First-principles data

Compound, Symmetry, experiment, Method, Result
Ba13Sn8Si6P22, I-42m, -, r2SCAN+rVV10 shifted to the HSE06 gap, n(E ⊥ c) at 589 nm 3.88; RI at 589 nm (along c) 3.72
CaMgB6O8(OH)6·3H2O, P2/c, "refractive index 1.53 (hydroboracite, at 589 nm, anisotropic crystal)", r2SCAN shifted to the HSE06 gap, "n(589 nm) at 35° from c 1.52; n (E ∥ b, λ = 589 nm) 1.54; principal refractive index at 589 nm (22° from a) 1.57"
Na₂PbRhF₈, P2/m, -, r2SCAN shifted to the HSE06 gap, "n(589 nm) at 14° from c 1.49; n (E ∥ b, λ = 589 nm) 1.51; principal refractive index at 589 nm (17° from a) 1.61"
LuTiO₃ perovskite, -, -, r2SCAN+U shifted to the HSE06 gap, "RI at 589 nm (along a) 2.50; n (E ∥ b, λ = 589 nm) 2.26; RI at 589 nm (along c) 2.49"
Rb₂WI₂Cl₄, I4/mmm, -, r2SCAN+U+rVV10 shifted to the HSE06 gap, n(E ⊥ c) at 589 nm 2.04; RI at 589 nm (along c) 2.17
BaSnF₆, R3̄m, -, r2SCAN shifted to the HSE06 gap, n(E ⊥ c) at 589 nm 1.50; RI at 589 nm (along c) 1.52
Hg2BrF2, P-1, -, r2SCAN+rVV10 shifted to the HSE06 gap, index of refraction at 12° to the b-axis for a wavelength of 589 nm 2.07; principal refractive index at 589 nm (9° from a) 2.25; n(589 nm) at 13° from c 2.33
C₁₀H₈CdCl₄N₂, P2₁/c, -, r2SCAN+rVV10 shifted to the HSE06 gap, "principal refractive index at 589 nm (26° from a) 1.62; n (E ∥ b, λ = 589 nm) 1.92; n(589 nm) at 26° from c 1.97"
orthorhombic antiperovskite Ca₃SiO, Pnma, -, r2SCAN shifted to the HSE06 gap, "RI at 589 nm (along a) 3.29; n (E ∥ b, λ = 589 nm) 3.31; RI at 589 nm (along c) 3.32"
ZnO, Pnma, "ZnO (wurtzite, P63mc): refractive index 2.02 (single crystal, at 589 nm, in the basal plane, 298 K); ZnO (zincite, P63mc): refractive index 2.029 (at 589 nm, along c, natural mineral, contains Mn)", r2SCAN shifted to the HSE06 gap, "RI at 589 nm (along a) 2.04; n (E ∥ b, λ = 589 nm) 2.04; RI at 589 nm (along c) 1.98"
Bi₂Cu₂HfO₄Se₂, I4/mmm, -, r2SCAN shifted to the HSE06 gap, n(E ⊥ c) at 589 nm 3.76; RI at 589 nm (along c) 3.64
KSb4O6I, P6/mmm, -, r2SCAN shifted to the HSE06 gap, n(E ⊥ c) at 589 nm 2.18; RI at 589 nm (along c) 1.98
(NH₄)₃Fe(PO₃F)₂F₂, P2₁/m, -, r2SCAN+U+rVV10 shifted to the HSE06 gap, "index of refraction at 589 nm for light polarized perpendicular to the ab-plane 1.56; RI at 589 nm (along a) 1.58; n (E ∥ b, λ = 589 nm) 1.60"
TlSrInF₆, Imma, -, r2SCAN shifted to the HSE06 gap, "RI at 589 nm (along a) 1.59; n (E ∥ b, λ = 589 nm) 1.57; RI at 589 nm (along c) 1.59"
LaBi2TaO7, Imma, -, r2SCAN shifted to the HSE06 gap + SOC, "RI at 589 nm (along a) 2.61; n (E ∥ b, λ = 589 nm) 2.55; RI at 589 nm (along c) 2.52"
Rb₂Y₂PaTe₆, C2/m, -, r2SCAN+rVV10 shifted to the HSE06 gap, "index of refraction at 589 nm for light polarized perpendicular to the ab-plane 2.29; RI at 589 nm (along a) 2.57; n (E ∥ b, λ = 589 nm) 2.57"